At the HISS + one-dimensional multiphonon theory with HSE06 coupling level, As replacing O (AsO) in monoclinic HfO2 (O site surrounded by 4 Hf atoms averaging 2.20 Å away, m_tot(q = +3) = 0 μB, m_tot(q = +2) = 1 μB, q = +2 not in its ground-state configuration) (remark: it has rearranged away from the named sites; one charge is never the lowest (negative U); from an extrapolated curve; near or past the s-wave limit, so it only shows fast capture; such values missed their lab check badly, and real capture can be far faster) shows a direct nonradiative multiphonon electron capture cross section at room temperature, initial charge state +3 of 3e-14 cm².